First-principles data

TiNbWAl$_{9}$ in Cm, point defect $\mathrm{Hf_{Nb}}$, substitution level 1/5; r²SCAN+SOC (remark: doubtful: it includes the strain energy of another functional's geometry); substitutional energy: 0.3 eV
La$_{2}$Pt$_{5}$Zn$_{5}$ in Pmmm, point defect $\mathrm{Ag_{Pt}}$ (next to 6 Zn), substitution level 1/10; r2SCAN; substitutional energy: 1.2 eV
Sr$_{2}$Ni$_{4}$SnAs$_{3}$ in P$\bar{4}$m2, point defect $\mathrm{Bi_{Sn}}$, substitution level 1/4; r²SCAN-L (remark: doubtful: it includes the strain energy of another functional's geometry); substitutional energy: 0.6 eV
Zn4KP3 in R-3m, Ga substituting for Zn (GaZn) (4-fold site), site fraction 1/16; r2SCAN; substitutional energy: 0.7 eV
Sc$_{3}$SnO in C2/m, point defect $\mathrm{Ti_{Sn}}$, substitution level 1/6; HSE06; substitutional energy: 1.8 eV
PdSe$_{2}$ in Pa$\bar{3}$, point defect $\mathrm{Pb_{Pd}}$, substitution level 1/8; WC (remark: doubtful: it includes the strain energy of another functional's geometry); substitutional energy: 0.8 eV
BaHBr$_{2}$ in P2/m, point defect $\mathrm{K_{Ba}}$ (10-fold site), substitution level 1/8; HSE06 (remark: doubtful: it includes the strain energy of another functional's geometry); substitutional energy: 5.1 eV
MgPt$_{2}$In in P4/mmm, point defect $\mathrm{Zn_{In}}$, substitution level 1/8; PBEsol; substitutional energy: -0.2 eV
Pt$_{5}$S$_{2}$Se$_{3}$Te$_{5}$ in P3m1, point defect $\mathrm{P_{Te}}$ (site 4 of 5), substitution level 1/15; PET-OMat-S (machine-learned potential) (remark: doubtful: it includes the strain energy of another functional's geometry); substitutional energy: 0.4 eV
orthorhombic SiS$_{2}$ in Ibam, point defect $\mathrm{Ru_{Si}}$, substitution level 1/16; r²SCAN+rVV10; substitutional energy: 3.0 eV
Hf5AlSn2 in C2/c, Ta substituting for Hf (15-fold site), 1 in 20; PET-OMat-S (machine-learned potential); substitutional energy: 0.7 eV
Rh$_{2}$Pt in P$\bar{3}$m1, point defect $\mathrm{Al_{Pt}}$, substitution level 1/9; HSE06; substitutional energy: -3.0 eV
chalcostibite CuSbS$_{2}$ in Pnma, point defect $\mathrm{Cr_{Cu}}$, substitution level 1/8; r2SCAN; substitutional energy: 0.2 eV
PbTiO3 in C2/c, Sn substituting for Pb (site 2 of 2), 1 in 8; r2SCAN (remark: doubtful: it includes the strain energy of another functional's geometry); substitutional energy: 0.0 eV
LiNbO2 in R3m, Ti substituting for Nb, 1 in 13; AM05 (remark: doubtful: it includes the strain energy of another functional's geometry); substitutional energy: -0.6 eV
CdZnSiO4 in Cm, Au substituting for Zn (3-fold site), 1 in 4; PBEsol+D3(BJ) (remark: doubtful: it includes the strain energy of another functional's geometry); substitutional energy: 4.6 eV
PdIn in Pm$\bar{3}$m, point defect $\mathrm{Y_{In}}$, substitution level 1/16; HSE06; substitutional energy: -1.1 eV
LiYbS$_{2}$ in R$\bar{3}$m, point defect $\mathrm{Te_{S}}$, substitution level 1/14; PET-OMat-S (machine-learned potential); substitutional energy: 1.6 eV
Ag$_{2}$HgGeSe$_{2}$Te$_{2}$ in C2, point defect $\mathrm{Cd_{Hg}}$, substitution level 1/4; PBEsol (remark: doubtful: it includes the strain energy of another functional's geometry); substitutional energy: -0.5 eV
Sr$_{2}$MgAu$_{4}$Si$_{3}$ in P$\bar{4}$m2, point defect $\mathrm{Ge_{Si}}$ (4-fold site), substitution level 1/12; PBEsol; substitutional energy: -0.1 eV
Sr$_{2}$Au$_{2}$Bi in P4/mbm, point defect $\mathrm{In_{Au}}$, substitution level 1/12; PET-MAD-S 1.6 (machine-learned potential); substitutional energy: 0.8 eV
ZnIn2 in Fm-3m, Sn substituting for In, 1 in 16; PET-MAD-S 1.6 (machine-learned potential); substitutional energy: 0.3 eV
Y2CoNi3As4 in C222, Sb substituting for As (site 3 of 3), 1 in 12; r2SCAN; substitutional energy: 0.7 eV
SrNbNO$_{2}$ in Ima2, point defect $\mathrm{As_{N}}$, substitution level 1/6; r2SCAN; substitutional energy: 3.4 eV
RbKAuAs in Ama2, point defect $\mathrm{Zn_{Au}}$, substitution level 1/8; PBEsol (remark: doubtful); substitutional energy: 1.0 eV
Hg3SeTe2 in Imm2, Au substituting for Hg (next to 2 Se and 2 Te), 1 in 15; MS-PBEl (remark: doubtful: it includes the strain energy of another functional's geometry); substitutional energy: 0.7 eV
Mg$_{3}$Ga in R$\bar{3}$m, point defect $\mathrm{Ge_{Ga}}$ (site 1 of 2), substitution level 1/8; r2SCAN; substitutional energy: 0.0 eV
Ga2AlSb3 in Pmm2, Cd substituting for Ga (site 2 of 3), 1 in 8; r2SCAN; substitutional energy: 0.7 eV
Y$_{3}$ScIn$_{4}$N$_{8}$ in Cm, point defect $\mathrm{Pb_{In}}$ (site 3 of 4), substitution level 1/8; r2SCAN; substitutional energy: 2.1 eV
Ag$_{3}$NO$_{3}$Se in R3c, point defect $\mathrm{Br_{Se}}$, substitution level 1/4; r2SCAN (remark: doubtful); substitutional energy: 5.1 eV
PdIn2 in C2/m, Ge substituting for In (11-fold site), 1 in 24; PBEsol; substitutional energy: 0.3 eV
CsLaTe$_{2}$ in R$\bar{3}$m, point defect $\mathrm{Bi_{Te}}$, substitution level 1/14; PBEsol; substitutional energy: 2.6 eV